Simulation summary

Crystal	Space group	Case	Functional	Lowest direct exciton binding energy [eV]	Index of refraction at 589 nm (excitons included)
BaSiF₆	Fm3̄m	+1.5% biaxial strain in the (001) plane	HSE06+BSE	2.086	1.378